Simulation summary

triclinic ordered YTa₀.₅Nb₀.₅O₄ (space group P1, triclinic); SevenNet-0 (machine-learned potential); ΔHf: -3.11 eV/atom
monoclinic ordered Al₀.₃₇₅In₀.₃₇₅Ga₀.₂₅N (space group Cm, monoclinic); PET-OMAD-S (machine-learned potential); ΔHf: -0.65 eV/atom
orthorhombic La₂HgPbSi₂ (space group Imm2, orthorhombic); rev-vdW-DF2 (remark: doubtful: it includes the strain energy of another functional's geometry); ΔHf: -0.42 eV/atom
ilmenite cadmium metastannate (space group R3̄, rhombohedral); PBE (remark: doubtful: it includes the strain energy of another functional's geometry); ΔHf: -1.44 eV/atom